Computed values

Nb2 Re2 S7 Te1 in #6 was studied in r²SCAN (remark: doubtful: it includes the strain energy of another functional's geometry), where its formation energy per atom equals -0.9 eV per atom.

Mg1 Pb1 Se2 in #123 was studied in GGA-PBEsol, where its formation energy per atom equals -0.8 eV per atom.

Ba1 La5 Te8 in #82 was studied in SevenNet-0 (machine-learned potential), where its mean atomic volume equals 34 A^3/atom.

C14H10N4S4 in #12 was studied in rVV10, where its density of states within about 0.4 eV of the Fermi energy equals 0.176 states/eV per atom.